DFT results

1. Ni<sub>16</sub>Y<sub>6</sub>Ge<sub>7</sub> (Fm-3m, cubic): DFT-r2SCAN bulk modulus 141 GPa
2. Au<sub>4</sub>Pd<sub>3</sub>Th (P4mm, tetragonal): DFT-r2SCAN bulk modulus 143 GPa
3. Ru<sub>15</sub>Ti<sub>9</sub>Ge<sub>8</sub> (Amm2, orthorhombic): DFT-r2SCAN bulk modulus 238 GPa
4. WNa<sub>5</sub>SbSe<sub>8</sub> (Pnc2, orthorhombic): r2SCAN+rVV10 bulk modulus 20 GPa
5. erbium dichloride (ErCl<sub>2</sub>) (R3m, rhombohedral): r2SCAN+D4 bulk modulus 25 GPa
6. HfSc<sub>2</sub>MgTe<sub>6</sub> (P-31m, trigonal): r2SCAN+rVV10 bulk modulus 34 GPa
7. LuTi2N2 (Immm): DFT-PBEsol bulk modulus 174 GPa
8. Li<sub>4</sub>Ge (I4/m, tetragonal): r2SCAN+rVV10 bulk modulus 29 GPa
9. AlNi<sub>6</sub>Mo<sub>4</sub>Si (R-3m, rhombohedral): DFT-r2SCAN bulk modulus 252 GPa
10. Be<sub>5</sub>Ru (F-43m, cubic): DFT-r2SCAN bulk modulus 168 GPa
11. Pd<sub>6</sub>Cs<sub>3</sub>Se<sub>8</sub> (Amm2, orthorhombic): DFT-r2SCAN bulk modulus 17 GPa
12. ZrY<sub>5</sub>N<sub>6</sub> (P6<sub>3</sub>/mmc, hexagonal): DFT-r2SCAN bulk modulus 182 GPa